PBE+D3(BJ) run on Al2NP in R3m, -1.5% biaxial strain in the (0001) plane finished: ΔE vs. the undeformed cell = 4.552 meV atom⁻¹, average in-plane stress (tensile positive) = -3.288 GPa